HSE06@PBE run on HgMg2SeTe2 in Imm2, (100) surface, 4.5 Å film finished: ionization energy = 5.99 eV
HSE06@PBE run on Al2BN3, isolated sheet finished: ionization energy = 6.19 eV
DFT (LDA) run on SnBiSbS4 in R3m, sheet, 2 layers (remark: doubtful) finished: ionization energy = 5.87 eV
DFT-PBE run on In3NPAs in Cm, (010) surface, 6.1 Å film finished: ionization energy = 5.05 eV